Simulation summary

Mg<sub>5</sub>SbZn<sub>3</sub>S<sub>9</sub> in P1, no. 1, close dopant pair by HSE06 → calculated widest gap near the Fermi level 1.733 eV, calculated gap between filled and empty levels 1.733 eV, interaction energy of the pair (negative for attraction) -1.293 eV
BeHgZn2S4 in R3m, #160, Cd incorporated on the Zn sublattice (site 2 of 2), 1 out of 8 by HSE06 → calculated widest gap near the Fermi level 1.998 eV, calculated gap between filled and empty levels 1.998 eV
(100)-oriented TiPt<sub>8</sub> surface in I4/mmm, no. 139, t<sub>film</sub> = 16.6 Å by LDA → density of states within about 0.2 eV of the Fermi level 1.064 states/eV per atom
(100)-oriented Zr<sub>3</sub>GaO surface in Cmcm, no. 63, t<sub>film</sub> = 6.9 Å by HISS (remark: doubtful: it includes the strain energy of another functional's geometry) → surface energy 2.06 J/m2
Zr<sub>2</sub>SeTe<sub>3</sub> in P-3m1, no. 164 by LDA (remark: doubtful: it includes the strain energy of another functional's geometry) → energy of formation -0.97 eV/atom
TbCu4In in F-43m, Zn substituting for Cu, 1 in 16 by PBEsol → density of states within about 0.4 eV of the Fermi level 1.216 states/eV per atom, spin polarisation near the Fermi level -85.79 %, net spin moment of the cell 23.6 μB, largest spin moment on one atom 5.826 μB
CaNiSi<sub>3</sub> in I4mm, no. 107, neutral point defect V<sub>Si</sub> (5-fold site), 25-atom supercell, referenced to the pure elements by MS-B86bl (remark: doubtful: it includes the strain energy of another functional's geometry) → defect formation energy 1.13 eV
PbCdBr<sub>2</sub>I<sub>2</sub> in C2/m, no. 12, neutral point defect V<sub>Pb</sub>, 36-atom supercell, referenced to the pure elements by HSE06+D3(BJ) (remark: doubtful: it includes the strain energy of another functional's geometry) → defect formation energy 4.61 eV
CaNi<sub>2</sub>Zn<sub>3</sub> in P6/mmm, no. 191, point defect Sn<sub>Zn</sub> (site 1 of 2), dopant: Sn, 5.56% by r²SCAN → lattice constant a 8.973 Å, lattice constant c 4.040 Å, mean distance from the doped site to its 8 nearest neighbours 2.692 Å, change in volume per atom 1.584 %
MgZr<sub>2</sub>In in P4/mmm, no. 123, point defect Zn<sub>Mg</sub>, 1 of 8 replaced by r2SCAN+SOC → density of states within about 0.4 eV of the Fermi level 0.772 states/eV per atom
TiCrN in P4/nmm by PBEsol → lattice constant a 2.940 Å, lattice constant c 7.019 Å, density 6.234 g/cm³, mean distance to the nearest neighbour 1.986 Å, shortest distance between two atoms 1.940 Å
alpha-PbO2-type stannic oxide in Pbcn, no. 60, point defect Lu<sub>Sn</sub>, 1 of 8 replaced by r²SCAN → lattice constant a 4.780 Å, lattice constant b 5.780 Å, lattice constant c 5.276 Å, mean distance from the doped site to its 6 nearest neighbours 2.184 Å, change in volume per atom 2.371 %
Sc<sub>2</sub>SnN, slab model of the (11-20) surface, slab thickness of about 10 Å, surface indexed in the ordered cell by HSEsol → work function 3.05 eV
(110)-oriented thallium hexafluorogermanate surface in Fm-3m, no. 225, t<sub>film</sub> = 9.0 Å by r²SCAN → surface energy 0.15 J/m2
GeSi7 in R3m, Al substituting for Si (site 12 of 14), 1 in 42 by HSE06 (remark: doubtful) → substitution energy 1.01 eV
Mn<sub>2</sub>Co<sub>3</sub>Ni<sub>3</sub> in P4mm, no. 99, neutral point defect V<sub>Ni</sub> (next to 4 Co, 4 Mn and 4 Ni), 32 atoms/cell by PBEsol+DMFT → largest lasting moment of a d shell in the paramagnet 3.481 μB, largest instantaneous moment of a d shell 3.656 μB
In3Al4P2As5 in Cm by N12 → transverse speed of sound in a polycrystal 2.939 km/s, elastic Debye temperature 338.8 K
CuAl<sub>5</sub>, slab model of the (110) surface, roughly 9 Å in thickness, a {111} face of the cubic parent, outermost aluminum substituted with gallium by PBEsol → mean distance to the nearest neighbour 2.655 Å, height between the outermost atoms 6.873 Å, distance from a replaced site to the nearest atom of the rest of the film 2.661 Å
(001)-oriented B20 nickel monosilicide surface in P2<sub>1</sub>3, no. 198, t<sub>film</sub> = 11.2 Å by BLYP (remark: doubtful: it includes the strain energy of another functional's geometry) → surface energy 0.02 J/m2
MgPdGa in P-6m2, no. 187, neutral point defect Ga<sub>Pd</sub>, 36-atom supercell, referenced to the pure elements by r²SCAN (remark: doubtful) → defect formation energy 1.27 eV
GeSi12C3 in Cm, N substituting for C (site 1 of 3), 1 in 6 by PET-OMAD-S (machine-learned potential) → substitution energy -1.04 eV
Mg<sub>2</sub>Si<sub>2</sub>PAs<sub>3</sub> in C2, no. 5 by HISS → calculated widest gap near the Fermi level 2.098 eV, calculated gap between filled and empty levels 2.098 eV
RuRhPt<sub>2</sub>Al<sub>4</sub> in P4mm, no. 99 by OFR2 → density of states within about 0.2 eV of the Fermi level 0.273 states/eV per atom
W<sub>6</sub>Ag in C2/m, no. 12 by r²SCAN → energy of formation 0.37 eV/atom
Mg<sub>2</sub>Sc<sub>3</sub>Pd<sub>3</sub> in P6<sub>3</sub>/mcm, no. 193, point defect Lu<sub>Sc</sub>, 1 of 12 replaced by PBEsol → substitution energy -0.06 eV
Zr<sub>3</sub>Ge<sub>2</sub>SiN<sub>8</sub> in Imm2, no. 44, point defect In<sub>Zr</sub> (6-fold site), 1 of 6 replaced by PBEsol → lattice constant a 5.918 Å, lattice constant b 6.166 Å, lattice constant c 9.147 Å, mean distance from the doped site to its 6 nearest neighbours 2.245 Å, change in volume per atom 0.701 %
ZrTi<sub>5</sub>Co<sub>4</sub>Si<sub>6</sub> in Amm2, no. 38 by HSE12s → density of states within about 0.4 eV of the Fermi level 0.483 states/eV per atom, energy of mixing from Zr3Co2Si3 and Ti3Co2Si3 in the Cmcm structure 15.06 meV/atom
Ca4Pd2Au in R-3m, (10-11) surface, 12.7 Å film by r²SCAN → work function 2.73 eV
Nb<sub>2</sub>In<sub>5</sub> in P4/mbm, no. 127 by r²SCAN → volume 21.6 Å³/atom
Sc<sub>4</sub>C<sub>2</sub>Bi in R-3m, no. 166, point defect W<sub>Sc</sub> (site 2 of 2), dopant: W, 25% by PBEsol → density of states within about 0.4 eV of the Fermi level 0.629 states/eV per atom
VPt<sub>3</sub>S<sub>2</sub>Se<sub>6</sub> in Pm, no. 6, 2D slab, 2-layer-thick film by rVV10 → cleavage energy 0.50 J/m2
Rh<sub>2</sub>AgAuP<sub>4</sub>O<sub>16</sub> in C2/m, no. 12 by r²SCAN → net moment 0.04 μB/atom